[TASK] SiO2/Si(001) interface, Si dangling bond (backed by three Si, a model of the Pb1 centre) with added S near the interface, z = 0.7 Å into Si, with z = 0 at interface 2 (remark: one site in one model; one charge is only metastable; a lower structure may be missing; the passivant also bonds to other atoms; the same calculation in HSE06 missed its lab check): trap energy ET − EV for the +1/0 transition, referenced to the Si valence band = -0.22 eV